Computed values

amorphous Si$_3$N$_4$ surface with 4.3 NH$_2$ nm⁻² and 4.3 NH nm⁻², reaction [C4H10O3Si]H* + Ru(EtCp)2 → [C4H10O3Si]Ru(EtCp)* + EtCpH (Ru(EtCp)2 = bis(ethylcyclopentadienyl)ruthenium) at a full inhibitor layer of butyltrihydroxysilane (bound by Si(nBu)(OH)3 + NH2* → SiC4H11O3* + NH3; 3.4 per nm²), less one molecule per cell,, surface cell area 1.16 nm², p = 10 Pa / transition-state theory on r2SCAN+rVV10 (remark: not checked against measurements; its edge-sharing tetrahedra may be unusually reactive; one patch of a glass that a learned potential made; the product can fall back, so it assumes a further step that takes 1 s; the reference layer relaxed to a lower form; the slab has a lower form; with estimated vibrations) / log10 of the site-normalized net reaction rate in s⁻¹ at 150 °C, with competing channels neglected: -15.8 / log10 of the site-normalized net reaction rate in s⁻¹ at 250 °C, with competing channels neglected: -14.3 / log10 of the site-normalized net reaction rate in s⁻¹ at 350 °C, with competing channels neglected: -11.4
bare Si(100) p(2×2) surface with tilted dimers, C atom (in C4H13N2Si; bonded to 3 H and N; C-N 1.45 Å) of reacted SiH(NMe2)3 (split into C4H13N2Si (on Si) and C2H6N (on Si)), surface concentration Γ = 0.85 nm⁻² / PBEsol ΔSCF on r2SCAN+rVV10 geometries (remark: its lab check passed, but had no case like this; other products may be lower) / C 1s binding energy (referenced to the vacuum level of the adsorbate-free surface, calibrated to one measured line): 290.89 eV
nickel silicide (Ni$_2$Si) (Pnma), at stoichiometry / r2SCAN + transition-state theory with r2SCAN vibrations (remark: this method missed its lab check on diffusion in compounds; a lower path may exist) / Arrhenius activation energy of the b-axis mass-transport diffusion coefficient of complete formula units (not a tracer coefficient) at 300 °C: 2.84 eV / common logarithm of the b-axis net-transport diffusivity (not the tracer value) of whole formula units in cm²/s at 100 °C: -40.1 / common logarithm of the b-axis net-transport diffusivity (not the tracer value) of whole formula units in cm²/s at 300 °C: -26.8 / common logarithm of the b-axis net-transport diffusivity (not the tracer value) of whole formula units in cm²/s at 400 °C: -23.0 / Arrhenius prefactor for net mass transport of formula units along [010], non-tracer diffusivity: 0.02 cm²/s / b-axis activation volume for net diffusive transport of whole formula units (not tracer diffusion): 1.30 atomic volumes
a free-standing (100) film of 6 cation layers cut from antipolar orthorhombic (Pbca) ZrO2, indexed on a 10.1 × 5.3 × 5.1 Å cell, with 1 H2O taken up on each face per 27 Å² cell / r2SCAN+rVV10 (remark: not checked against measurements) / mean metal–ligand bond length of surface OH species attached to 2 metal centres: 2.11 Å / average Bader charge per surface OH group with 2 cation neighbors: -0.67 e
As in place of N at the 180° domain wall on (10-10) in wurtzite GaN, the zigzag inversion boundary IDB*, charge 0, one defect per 99 Å² of wall, wall moving held flat / PBEsol on r2SCAN+rVV10 geometries (remark: not checked against measurements) / E$_a$ for the wall step through the defect, easier direction: 3.366 eV / activation energy of the single wall step that crosses the defect, taken in the harder direction: 3.407 eV / overall migration barrier of the domain wall past the defect in the easier direction: 3.527 eV / maximum cumulative energy rise as the domain wall passes the defect, harder direction: 3.549 eV / domain-wall propagation barrier in the absence of the defect, at equal wall area: 3.305 eV
cadmium sulfide (CdS) (P6$_3$mc), Ca substituting for Cd at the I2 intrinsic stacking fault on (0001), net charge 0 e / PBEsol on r2SCAN geometries (remark: not checked against measurements) / E$_{seg}$ at the site nearest the fault plane, negative for binding: 0.032 eV / ΔE$_{seg}$ (most favorable site near the fault, negative = segregation favored): 0.014 eV
diffusion of the Al vacancy along the coincidence interface of RuAl(110) with Ta-terminated WC-type TaN(0001), near-coincidence 6:10 cell, rotated through 24.7°, TaN layer under 1.6% and -0.5% in-plane strain / r²SCAN (remark: this method missed its lab check; an idealized interface; not relaxed in its magnetic state) / defect segregation energy with respect to bulk RuAl (negative = bound): -1.02 eV
hcp Os bicrystal boundary of symmetric tilt type, GB plane (10-11), tilt axis [1-210] / r2SCAN + Landauer transport (remark: this method missed its lab check) / specific resistance: 0.354 fΩ m² / electron reflection coefficient R (mean): 32.1 % / ballistic Landauer conductance per unit area: 0.9058 ×10¹⁵ S/m²
Si-for-Al substitution at the Σ7 [-111] (321) symmetrical tilt GB of RuAl (CsCl prototype), 3.0 solute atoms/nm² / LAK + Landauer transport (remark: the same calculation in r2SCAN missed its lab check on pure metals' clean boundaries; may not be converged) / excess specific resistance relative to the clean boundary: -0.070 fΩ m² / specific resistance: 1.11 fΩ m² / electron reflection coefficient R (mean): 60.2 % / ballistic Landauer conductance per unit area: 0.5434 ×10¹⁵ S/m²
dissociative electron attachment to gas-phase CClI$_3$ yielding I⁻ and CClI$_2$ / r2SCAN-D4//ωB97X-D3(BJ) (remark: not checked against measurements) / 0 K thermochemical threshold energy: -1.65 eV
Si vacancy near the pseudomorphic Si$_{0.75}$Ge$_{0.25}$/Si(001) interface, 0.7 Å into Si from interface 1, 4-fold Si-coordinated site / HSE (remark: one site in one model; a nearby site is lower; a lower state of another sort isn't counted; this method missed its lab check) / 0/-1 trap level above the Si$_{0.75}$Ge$_{0.25}$ valence band edge: 0.47 eV / energy from the 0/-1 defect transition level up to the Si$_{0.75}$Ge$_{0.25}$ CBM: 0.45 eV / thermodynamic charge-state transition energy (0/-1) from the top of the silicon valence band: 0.73 eV / trap level depth E$_c$ − E$_t$ for the 0/-1 transition, relative to E$_c$ of silicon: 0.40 eV / -1/-2 trap level above the Si$_{0.75}$Ge$_{0.25}$ valence band edge: 0.53 eV / energy from the -1/-2 defect transition level up to the Si$_{0.75}$Ge$_{0.25}$ CBM: 0.38 eV
clean NiSi(010) (Pnma setting, b the shortest axis), reaction Ru(tmm)(CO)3 → Ru(tmm)(CO)2* + CO* (Ru(tmm)(CO)3 = tricarbonyl(trimethylenemethane)ruthenium) at a full inhibitor layer of aniline (bound by aniline → C6H6N* + H*; 2.7 per nm²), 1.13 nm² surface unit cell / rev-vdW-DF2//r2SCAN+rVV10 (remark: not checked against measurements; the slab has a lower form) / reaction energy with the products still adsorbed, referenced to the separated reactants: 0.44 eV
Mg_Ti substitutional defect in amorphous TiN, site average / RPBE on r2SCAN geometries (remark: not checked against measurements; a learned potential made the glass; sites were chosen for an easy hop of the host's atom) / binding energy to a neighboring Ti vacancy (positive = attractive): 0.09 eV / jump barrier into an adjacent titanium vacancy: 0.45 eV / ΔE$_a$ vs Ti self-diffusion, vacancy hop (barrier difference − binding): -0.80 eV
zinc-blende GaAs (F-43m), Be on Ga's site next to interstitial H, charge 0, C3v symmetry, atom: the defect's Be, with 1 H and 3 As as neighbours / r²SCAN / on-site force constant along the stiffest axis (all other atoms fixed): 9.13 eV/Å² / second-largest eigenvalue of the single-atom Hessian (all other atoms frozen): 9.09 eV/Å² / on-site force constant along the softest direction (all other atoms fixed): 3.32 eV/Å²
amorphous In-Ga oxide (In:Ga = 1:5), O atom (neighbours Ga at 1.83 Å (which has 4 O), Ga at 1.85 Å (4 O), In at 2.18 Å (5 O); 3.12 Å from the defect) at an O vacancy (charge +1; the missing O was bonded to 1 In and 2 Ga; nearest metals Ga at 2.1 Å, In at 2.1 Å, Ga at 2.6 Å, Ga at 2.9 Å and Ga at 3.4 Å) / HSE06 on r2SCAN geometries (remark: a learned potential made the glass; it may ionize in a larger cell; this form is never the stable one in HSE06) / atomic s spin population ρ$_s$ in the PAW sphere: 0.007 electrons / atomic p spin population (PAW sphere): 0.014 electrons
Nb (Im-3m), vacancy-mediated jump of one Rh solute atom into an adjacent vacant Nb site, 2.86 Å hop along (0.5, 0.5, 0.5) in fractional coordinates / r2SCAN + a wind-force scattering model (remark: this method missed its lab check; its sign is often wrong in transition metals) / wind effective valence times resistivity, K, with the current parallel to the atomic jump (negative sign for a wind force along the electron flow): 80 μΩ cm
Mn5Si3-type Zr$_5$Si$_3$ (P6$_3$/mcm), at the r2SCAN equilibrium geometry / LAK / areal ballistic conductance for transport normal to the (0001) plane: 0.339 ×10¹⁵ S/m² / areal ballistic conductance for transport normal to the (10-10) plane: 0.231 ×10¹⁵ S/m² / areal ballistic conductance for transport normal to the (11-20) plane: 0.232 ×10¹⁵ S/m² / areal ballistic conductance for transport normal to the (10-11) plane: 0.320 ×10¹⁵ S/m²
low-density a-InGaZnO$_4$ (ρ = 5.53 g/cm³), O atom (bonded to 1 In, 1 Ga and 2 Zn at 1.86 to 2.20 Å), defect-free, melt-quenched sample 2 / LAK on r2SCAN geometries (remark: such values missed their lab check; a learned potential made the glass) / C_Q (e²qQ/h) of ¹⁷O: 3.60 MHz
InP:Se (F-43m, N_Se = 6.1×10²⁰ cm⁻³, 3.12% of P sites), periodically repeated neutral impurity, at the pure host's r2SCAN+rVV10 lattice constants, SOC not included / HSE06 on r2SCAN geometries (remark: not checked against measurements) / number of free electrons per dopant atom: 1 / calculated E$_C$ − E$_V$ of the undoped host: 1.393 eV
Si$_{0.5}$Ge$_{0.5}$(100)-(2×1) with the dangling bond of each dimer atom saturated by one H, reaction Si-H* + BuSH → Si-SBu* + H2 (BuSH = butanethiol), 1.22 nm² surface unit cell / HSE06-D3(BJ)//r2SCAN+rVV10 (remark: r2SCAN+rVV10 missed its lab check on barriers; one random arrangement of the alloy) / surface reaction barrier starting from the adsorbed state: 1.61 eV / energy of the transition state with respect to the separated reactants: 1.12 eV
electron-impact ion-pair formation of S⁺ and Cl⁻ from gas-phase SCl / B2GP-PLYP-D3(BJ)//ωB97X-D3(BJ) (remark: not checked against measurements) / 0 K thermochemical threshold energy: 9.55 eV
reaction MoF* + H* → Mo* + HF* on Si-terminated hexagonal MoSi2(10-11) / rev-vdW-DF2 (remark: the saddle is only one stage's, and another may be higher; DFT didn't follow the whole path) / length of the breaking Mo-F bond in the transition state: 3.55 Å / d(F–H) at the transition state for the incipient bond: 0.94 Å / transition-state imaginary-mode wavenumber with immobile slab atoms, sign dropped: 41 cm^-1 / net Bader charge of the adsorbate at the transition state: 0.26 e / zero-point vibrational energy correction to the forward reaction barrier: 0.03 eV
Rh3Se8 (R-3), r2SCAN structure / r2SCAN + spin-orbit coupling + Boltzmann transport with a constant mean free path (remark: the same calculation in r2SCAN missed its lab check; so anisotropic that a polycrystal's value can lie far from the mean) / initial slope dρ_H/dB of the ordinary Hall resistivity for B ∥ a at 295 K (negative if electron-like): -17.6 ×10⁻¹⁰ m³/C / initial slope dρ_H/dB of the ordinary Hall resistivity at 295 K for B ∥ c (negative if electron-like): -12.7 ×10⁻¹⁰ m³/C / low-field ordinary Hall constant at 295 K, averaged over field directions (positive if hole-like): -16.0 ×10⁻¹⁰ m³/C
perovskite-type SrTiO$_3$ in which barium replaces 3 of the strontium atoms in 4 formula units, lowest arrangement found, (110) film at +2% biaxial strain, space group Pm / GGA-PBEsol (remark: not checked against measurements; for one orientation of the dopants) / calculated VBM–CBM gap: 2.35 eV
amorphous In-Ga-Zn oxide (In:Ga:Zn = 3:2:1), O atom (of a hydroxyl; neighbours In at 2.09 Å (which has 5 O), In at 2.19 Å (6 O); H at 0.985 Å; 0.98 Å from the defect) at interstitial H (charge +1; as a hydroxyl; nearest metals In at 2.5 Å, In at 2.7 Å, In at 2.7 Å, In at 2.9 Å and Ga at 2.9 Å) / r²SCAN (remark: such values missed their lab check; a learned potential made the glass; the sign means little, as η is near 1) / C_Q (e²qQ/h) of ¹⁷O: 5.30 MHz / asymmetry parameter η of the electric field gradient tensor: 0.85
single Mn adatom on clean AlN(10-10) / transition-state theory on rev-vdW-DF2 with r2SCAN+rVV10's prefactor (remark: the same calculation in r2SCAN+rVV10 missed its lab check on barriers; the search for paths was incomplete; a saddle lies slightly off the traced path; the prefactor is assumed, and may be tenfold off) / jump rate per path in the next-easiest direction after the easiest at 25 °C: 3.7e-09 s⁻¹ / jump rate per path in the next-easiest direction after the easiest at 100 °C: 5.7e-05 s⁻¹ / jump rate per path in the next-easiest direction after the easiest at 250 °C: 3.4 s⁻¹ / jump rate per path in the next-easiest direction after the easiest at 400 °C: 1500 s⁻¹
isolated system of one neutral gallium atom and one neutral osmium atom, spin treatment: unrestricted, state: lowest found / scalar-relativistic r2SCAN / spin-squared expectation value ⟨S²⟩ at 1.4 Å: 3.77 / spin-squared expectation value ⟨S²⟩ at 1.5 Å: 3.77 / spin-squared expectation value ⟨S²⟩ at 1.6 Å: 3.78 / spin-squared expectation value ⟨S²⟩ at 1.8 Å: 3.78 / spin-squared expectation value ⟨S²⟩ at 2 Å: 3.79 / spin-squared expectation value ⟨S²⟩ at 2.2 Å: 3.79
the aqueous equilibrium [Al(H2O)6]³⁺ + H2NSO3⁻ ⇌ [Al(H2NSO3)(H2O)5]²⁺ + H2O, ligand, in any protonation state: sulfamate / PBE0-D3(BJ)/SMD//B3LYP-D4 with no outer waters (remark: the same calculation in ωB97M-V/SMD missed its lab check; the method's mean absolute error on like measurements is 8.8 log units) / base-10 logarithm of the binding constant K at 25 °C: 4.8
clean (001) surface of monoclinic HfO$_2$, ordered monolayer of the amine C6H7N (R-NH2 → RNH2*, R = phenyl), packing density 2.53 molecules/nm², 2 per supercell / optB88-vdW on rev-vdW-DF2 geometries (remark: not checked against measurements; includes a rearrangement of the surface) / reaction energy per molecule relative to the uncoated surface and gas-phase molecules (negative = favorable): -1.97 eV
HF-promoted Si–N hydrolysis of the silicon nitride model cluster Si(OH)$_3$-N(SiH$_3$)$_2$ in water, 3 additional explicit H₂O, etchant at 1 mol L⁻¹, associative reaction path / ωB97M-V/C-PCM//B3LYP-D4 (remark: this method missed its lab check) / G(reactant complex) − G(separated reactants) at 25 °C: 23.4 kJ/mol / ΔG‡(TS1) vs. separated reactants (Si–O formation, 25 °C): 80.2 kJ/mol / G$_{rel}$ of the intermediate (adduct, 25 °C, separated reactants as reference): 57.9 kJ/mol / Gibbs free energy of the product complex relative to the separated reactants at 25 °C: 1.4 kJ/mol
the gas-phase dissociation SiF3(NMe2)⁺ → SiF3 + NMe2⁺ / ωB97M-V//ωB97X-D3(BJ) (remark: not checked against measurements; a ground state's spin is unsure; the ion is taken intact, though it has a lower isomer) / E$_{diss}$ at 0 K: 4.46 eV
clean TiN(100) surface, reaction Ru(tmm)(CO)3 → Ru(tmm)(CO)2* + CO* (Ru(tmm)(CO)3 = tricarbonyl(trimethylenemethane)ruthenium) at a full inhibitor layer of 1-hexyne (bound by BuCCH → C6H9* + ½ H2; 5.6 per nm²), 1.78 nm² surface unit cell / rev-vdW-DF2//r2SCAN+rVV10 (remark: not checked against measurements; the inhibitors move aside, over an unknown barrier) / reaction energy with the products still adsorbed, referenced to the separated reactants: 1.67 eV